Simulation summary

crystal	system	functional	remark	result
wurtzite AlN doped with 50% Sc on the cation sites	(0001) film at +2% biaxial strain, one quasi-random Al24Sc24N48 cell	r2SCAN+rVV10	not checked against measurements	cell length a 3.452 Å; c-axis lattice parameter 4.591 Å
polar orthorhombic (Pca21) Hf0.5Zr0.5O2 with Gd on 12.5% of the cation sites, Si on 6.25% of the cation sites and compensating vacancies on 3.12% of the O sites	stress-free, one quasi-random Hf13Zr13Gd4Si2O62 cell	r2SCAN	not checked against measurements; a more distorted form of the stress-free polar phase is lower	cell length a 5.270 Å; b-axis length 5.099 Å; c-axis lattice parameter 5.128 Å
Ruddlesden-Popper Sr2TiO4 with 1 La_Sr + 1 Sc_Ti in a supercell of 4 formula units	lowest arrangement found, stress-free, space group P1, the ideal Ruddlesden-Popper cell's axes a ≤ b	LDA	not checked against measurements	a-axis length 3.870 Å; cell length b 3.876 Å; c-axis lattice constant 12.394 Å; V/Z 92.96 Å^3; mean interoctahedral B–X–B bond angle 173.5 degrees; greatest deviation of any interaxial angle from 90° 0.2 degrees
AlN:Zr with compensating cation vacancies, layered hexagonal with the layers fixed flat, cation-site fractions 12.5% Zr and 4.17% vacant	stress-free, one quasi-random Al40Zr6N48 cell	LDA	not checked against measurements	cell length a 3.336 Å; c-axis lattice parameter 4.205 Å